{"compound": "AlSiSe₃", "space_group": "P3̄1m, trigonal", "system": "temperature: 300, grain: 20, mass of: Al, mass: 115.0", "method": "Boltzmann equation in PET-MAD, on a structure that the potential relaxed and DFT didn't, with Al's mass set to 115", "share of the lattice thermal conductivity that is tunnelling between modes at 300 K by the Boltzmann equation in a learned potential, with one element's mass changed [%]": 3.45, "share of the heat-carrying phonons' scattering that is by four-phonon collisions at 300 K by the Boltzmann equation in a learned potential, with one element's mass changed [%]": 4.5, "free path beyond which half of the heat is carried at 300 K by the Boltzmann equation in a learned potential, with one element's mass changed [nm]": 49.5, "lattice thermal conductivity along a at 300 K by the Boltzmann equation in a learned potential, with one element's mass changed [W/(m K)]": 5.14, "lattice thermal conductivity along b at 300 K by the Boltzmann equation in a learned potential, with one element's mass changed [W/(m K)]": 5.14, "lattice thermal conductivity along c at 300 K by the Boltzmann equation in a learned potential, with one element's mass changed [W/(m K)]": 1.29}
{"compound": "MgIn2O4", "space_group": "Fd-3m", "system": "temperature: 300, mass of: In, mass: 96.0", "method": "Boltzmann equation in PET-MAD, on a structure that the potential relaxed and DFT didn't, with In's mass set to 96", "share of the lattice thermal conductivity that is tunnelling between modes at 300 K by the Boltzmann equation in a learned potential, with one element's mass changed [%]": 2.46, "share of the heat-carrying phonons' scattering that is by four-phonon collisions at 300 K by the Boltzmann equation in a learned potential, with one element's mass changed [%]": 3.9, "free path beyond which half of the heat is carried at 300 K by the Boltzmann equation in a learned potential, with one element's mass changed [nm]": 176.5, "lattice thermal conductivity along a at 300 K by the Boltzmann equation in a learned potential, with one element's mass changed [W/(m K)]": 25.29, "lattice thermal conductivity along b at 300 K by the Boltzmann equation in a learned potential, with one element's mass changed [W/(m K)]": 25.29, "lattice thermal conductivity along c at 300 K by the Boltzmann equation in a learned potential, with one element's mass changed [W/(m K)]": 25.29}
{"compound": "lithium manganese vanadium oxide (LiMnVO₄)", "space_group": "Cmcm, orthorhombic", "system": "temperature: 300, mass of: Li, mass: 63.5", "method": "Boltzmann equation in PET-OMat, on a structure that the potential relaxed and DFT didn't, with Li's mass set to 63.5", "share of the lattice thermal conductivity that is tunnelling between modes at 300 K by the Boltzmann equation in a learned potential, with one element's mass changed [%]": 15.00, "share of the heat-carrying phonons' scattering that is by four-phonon collisions at 300 K by the Boltzmann equation in a learned potential, with one element's mass changed [%]": 15.0, "free path beyond which half of the heat is carried at 300 K by the Boltzmann equation in a learned potential, with one element's mass changed [nm]": 11.0, "lattice thermal conductivity along a at 300 K by the Boltzmann equation in a learned potential, with one element's mass changed [W/(m K)]": 2.05, "lattice thermal conductivity along b at 300 K by the Boltzmann equation in a learned potential, with one element's mass changed [W/(m K)]": 2.94, "lattice thermal conductivity along c at 300 K by the Boltzmann equation in a learned potential, with one element's mass changed [W/(m K)]": 2.91}